Computed values

We ran r2SCAN meta-GGA on Pca2₁ Hf0.75Zr0.25O2 with 3.12% Si on the cation sites (0 GPa, one Hf23Zr8SiO64 quasirandom supercell, spatially uniform +P to −P switching, tetragonal pathway) (remark: the same calculation in r2SCAN+rVV10 missed its lab check; the tetragonal structure is distorted; real films switch at far lower fields) and found that its ideal coercive field from the steepest point of the switching energy profile, forward is 9.1 MV/cm and its backward-switching intrinsic Ec, from the steepest gradient of the energy–polarization path is 8.4 MV/cm.

We ran r²SCAN on HSE06 geometries on the Ca(Al)–Sc(Al) pair in w-aluminum nitride (charge +1, spin 1, about Cs symmetry, nucleus: N with 4 Al at 1.86 to 1.91 Å, 2.79 Å from the atom with the most spin, mean of 2 alike) and found that its quadrupolar coupling constant CQ for nitrogen-14 is -0.12 MHz and its Voronoi spin population of the atom is 0.068 electrons.

When Mo on W's site next to interstitial H in 2H-WS2 (P63/mmc) (2H polytype, at the measured lattice, charge -1, Cs symmetry, local vibrational mode: the 3rd highest of 4, a bend or wag of H across its bond to S) is calculated with RPBE, the harmonic wavenumber is 691 1/cm.

We ran r²SCAN+rVV10 on the band of the bend of OH bonded to Si (mixed with the Si-O stretch of OH bonded to Si; motion of the slab's own bonds; the lower in wavenumber of 2 such; one mode per cell) at the reacting site before the step O-SiMe3* + SiCl4 → O-SiCl3* + SiMe3Cl (earlier: SiMe3(NMe2) binds at O-H and loses NMe2 as HNMe2) on α-cristobalite SiO2(101) slab bearing 4.9 single silanols (≡Si-OH) per square nanometer of surface (cell covering 1.6 square nanometres) (remark: not checked against measurements) and found that its IR band intensity per simulation cell (electric field along the surface normal) is 0.4 km/mol.

When the gas-phase dissociation SbCl2(SMe)⁺ → SbCl2 + SMe⁺ (rearranged) is calculated with ωB97M-V//ωB97X-D3(BJ) (remark: not checked against measurements), the fragmentation energy at 0 K is 1.35 eV.

When thermal ALD of Ni onto the Ni(111) surface, NiCp(NO) pulse, then O2 pulse, then CH3OH pulse (doses: 10 Pa for 2 s then 100 Pa for 10 s then 100 Pa for 10 s, with 5 s purges) is calculated with a mean-field microkinetic model on r²SCAN+rVV10//rev-vdW-DF2 (worse than guessing on published processes) (remark: this model missed its lab check; the model has no sink for the precursor's carbon, so any that stays limits growth; saturation is unsure, as dense layers rebuild the surface; self-limited growth), the net GPC (Ni, 300 °C) is 4.3 atoms/nm² and the net GPC (Ni, 400 °C) is 2.2 atoms/nm².

When the reaction Zr(dmae)3* + F* → Zr vacancy + ZrF(dmae)3(g) (dmae = 2-dimethylaminoethoxide) at a top Zr atom (originally bonded to 6 F; already out on the surface, 6.4 Å from its lattice site) on fluorine-terminated m-ZrO2(-111) with a F surface density of 18.0 nm⁻² (on a reconstructed surface, cell area 1.33 nm²) is calculated with HSE06-D3(BJ)//r²SCAN+rVV10 (remark: not checked against measurements; crowded by its periodic images; includes a rearrangement of the surface; the surface has many rebuilt forms, and lower ones may exist; the surface is metastable, as it has a lower form), the desorption energy of the etching product is 4.32 eV.

We ran r²SCAN on r²SCAN+rVV10 geometries on an O atom (in C9H9O3Ru; bonded to C; O-C 1.14 Å) of the adsorbed product of the step Ru(dmbd)(CO)3 → C9H9O3Ru* + H* (Ru(dmbd)(CO)3 dissociates at a C-H bond of one of the diene's methyls; dmbd = 2,3-dimethylbutadiene) on Pt(111) surface with a 1/4 ML (2×2) oxygen overlayer in fcc hollow sites (surface concentration Γ = 0.94 nm⁻²) (remark: the program warned about the relaxation's electronic state; the product may have lower forms) and found that its ground-state q_Bader(O) is -1.13 e, its Bader charge of O with the core hole (hole charge included) is -0.71 e and its ΔN_Bader of the adsorbate (core-hole state minus ground state, overestimates charge transfer) is 0.81.

When a single Br atom on free-standing graphene with a six-atom, one-ring hole whose 6 edge atoms are each terminated by one H is calculated with rev-vdW-DF2 on r²SCAN+rVV10 geometries (remark: r2SCAN+rVV10 missed the one such barrier measured; partly strain, at r2SCAN+rVV10's lattice constant), the saddle-point energy for passage through the sheet relative to the isolated atom is 0.87 eV, the relative energy at the transition state for passing through the sheet (reference ½ Br2) is 2.10 eV and the penetration TS energy referenced to an adatom on the defect-free sheet is 1.73 eV.

We ran r2SCAN meta-GGA on a Zn atom (neighbours O at 1.94, 1.94 and 1.98 Å; H at 1.62 Å; nearest metal Zn at 2.85 Å; 1.62 Å from the defect) at an O vacancy holding one H (charge -1; as H on metal; the missing O was bonded to 2 In and 2 Zn; nearest metals In at 1.7 Å, In at 2.0 Å, Zn at 2.3 Å, Zn at 2.9 Å and Ga at 3.6 Å) in amorphous oxide with a metal composition of In:Ga:Zn = 5:1:3 (remark: not checked against measurements; a learned potential made the glass; it may ionize in a larger cell; metals trap two of the electrons, and in HSE06 such forms are almost never as stable as charge +1; without the cell's charged background, about 0.2 eV higher per unit of positive charge; with the core hole its sign may differ) and found that its initial-state contribution to the Zn 1s binding energy shift from the average over Zn atoms in the defect-free film is 0.55 eV and its initial-state Zn 1s core-level shift (CLS) from the same atom's binding energy in the pristine structure is 0.68 eV.

When a free-standing 0.43 nm thick (11-20) film of Al3Ir (P63/mmc) (2 atomic layers) is calculated with PBEsol on rescaled r²SCAN geometries (remark: not checked against measurements), the energy per atom relative to the bulk crystal at 0 K is 0.686 eV per atom and the surface excess energy based on nominal area at 0 K is 1.54 J m⁻².

When the SiH3 adsorbate on the Si termination of TiSi2(111) (C54 structure) with an existing fluorine adlayer of 15.4 atoms nm⁻² (1.36 nm² of surface per periodic cell) is calculated with rev-vdW-DF2 (remark: the surface itself rearranges; the layer rearranges into a lower form than its reference; the layer has a lower arrangement that the search missed; may include a further rebuilding of the surface), the sum of net atomic Bader charges over the adsorbate is 0.33 e, the work function change upon adsorption, ΔΦ is -0.23 eV and the highest unscaled harmonic adsorbate frequency ω_max is 2198 1/cm.

We ran ωB97M-V//r²SCAN+rVV10 on the reaction AsH3(g) → AsH2* + H* (dissociative adsorption; AsH2 goes to the Ga atom and H to the As atom) at two bonded surface atoms (bare Ga and bare As) on bare GaAs (110) slab subjected to −1.5% in-plane strain (cell cross-section 1.31 nm² parallel to the surface) (remark: not checked against measurements) and found that its adsorption energy before reaction (negative if bound) is -0.66 eV, its E(product) − E(separated reactants) is -0.18 eV and its ΔE_rxn from the separated reactants to the product, at the most favourable site found is -0.75 eV.

We ran r2SCAN meta-GGA on a Ga atom (with a share of the trapped electrons; neighbours O at 1.84, 1.84 and 1.99 Å; nearest metal In at 2.54 Å; 4.52 Å from the defect) at interstitial H (charge -1; as a hydroxyl; nearest metals Ga at 2.5 Å, In at 2.7 Å, Ga at 3.1 Å, In at 3.2 Å and Ga at 3.2 Å) in amorphous In-Ga oxide (In:Ga = 1:2) (remark: such values missed their lab check; a learned potential made the glass; the structure isn't a minimum in HSE06; metals trap two of the electrons, and in HSE06 such forms are almost never as stable as charge +1; includes a lasting rearrangement of the glass) and found that its NQCC C_Q for Ga-71 is 29.9 MHz and its EFG asymmetry parameter η is 0.79.

We ran TASK on an O vacancy near the SiO2/Si0.75Ge0.25(001) interface, with Si0.75Ge0.25 strained to Si (site in the amorphous SiO2 film, 4.2 Å off interface 1, CN = 2 (Si)) (remark: one site in one model; shallow levels aren't counted) and found that its stable charge state q for EF anywhere in the Si0.75Ge0.25 band gap is 0.00 e.

When interstitial H in amorphous In-Hf-Zn oxide (In:Hf:Zn = 3:1:2) (145-atom sample no. 1) is calculated with r2SCAN meta-GGA (remark: a learned potential made the glass; the activation energy is too high, to judge by measurements on In-Ga-Zn oxides), the percolation barrier for migration, referenced to the deepest site, charge +1 is 1.15 eV.

When a Ta monomer on Al(100) is calculated with transition-state theory on r²SCAN+rVV10 (remark: this method missed its lab check on barriers; a lower site may have been missed; the adatom is metastable, as it's lower once it enters or rearranges the surface; the prefactor is assumed, and may be tenfold off), the single-path rate of place exchange between adatom and surface atom at 25 °C is 1.8e+10 s⁻¹, the single-path rate of place exchange between adatom and surface atom at 100 °C is 7.3e+10 s⁻¹ and the single-path rate of place exchange between adatom and surface atom at 250 °C is 3.9e+11 s⁻¹.

We ran r²SCAN ΔSCF on HSE06 geometries on an Al atom (bonded to 2 F at 1.78 to 1.92 Å and 3 O at 1.78 to 1.83 Å; bonded to the added F; 0.6 Å into the amorphous Al2O3 from the interface) at an O vacancy with added 2 F (charge 0; 0.9 Å into the amorphous Al2O3 from the interface) in a stack of amorphous Al2O3 on β-Ga2O3(-201) (remark: atoms' shifts narrowly missed their lab check; one small model of the interface; the glass has partly ordered; the frozen core made Al's shifts 12% off in test molecules) and found that its Al 2p core-level shift relative to the same atom in the defect-free structure is 0.47 eV.

We ran PBEsol on r²SCAN geometries on the recoil ejection of Sb from the surface of bare GaSb(110) slab (Sb knocked outward at 0° to the surface normal, no atom higher, 3 Sb-Ga bonds to the substrate, 1.58 nm² supercell at 0 K) (remark: not checked against measurements) and found that its unrelaxed removal energy of neutral Sb (all atoms fixed) is 5.36 eV.

We ran r²SCAN+rVV10 on wurtzite ZnO alloyed with Li and Ga at 25% and 25% of the cation sites, respectively (zero stress, one Zn24Li12Ga12O48 SQS supercell, coherent switching path through the planar layered-hexagonal structure) and found that its volume per cation at the transition state is 21.53 Å3, its axial ratio c/a at the transition state is 1.274 and its computed electronic band gap (at the transition state) is 0.91 eV.

When BCl3* on bixbyite Y2O3(111) fluorinated to 9.3 F per nm² (not dissociated, surface concentration 0.52E14 cm-2) is calculated with r²SCAN+rVV10 (remark: one of several forms of this termination), the slab deformation energy is 0.69 eV, the E_def(adsorbate) is 1.97 eV, the interaction energy (E_int) of the distorted fragments, adsorbate and surface is -5.41 eV, the Ec^nl contribution to E_ads is -0.38 eV, the ΔZPE of adsorption is 0.03 eV and the highest harmonic ν̃ of the adsorbate is 1089 1/cm.

We ran r2SCAN meta-GGA on Al on Si's site next to C on Si's site in 3C-SiC (F-43m) (3C polytype, charge -1, Cs symmetry, local vibrational mode: the 4th highest of 4, mostly of atoms other than the defect's C, in a phonon gap) (remark: its lab check passed, but had no case like this) and found that its Δω_harm (¹²C→¹³C at defect C) is -2.1 1/cm.

When Lu(Hf) in monoclinic hafnium oxide (charge 0, spin 1/2, about C1 symmetry, nucleus: Lu with 7 O at 2.14 to 2.33 Å, part of the defect, 2.25 Å from the atom with the most spin) is calculated with PBEsol on HSE06 geometries (remark: a lower, rearranged state exists; the isotropic part lacks core polarization), the isotropic ¹⁷⁵Lu hyperfine coupling a is -19.2 MHz and the anisotropic ¹⁷⁵Lu hyperfine constant b (A∥ = a + 2b) is 2.43 MHz.

We ran r²SCAN-D4//ωB97X-D3(BJ) on the gas-phase oxidative addition Pt(acac)2 + CH4 → PtH(acac)2(CH3) (acac: acetylacetonate) (remark: the same calculation in ωB97M-V missed its lab check on activation energies) and found that its ΔHTS (298 K, singlet, step 1 of 2, vs. separated reactants) is 162.1 kJ/mol.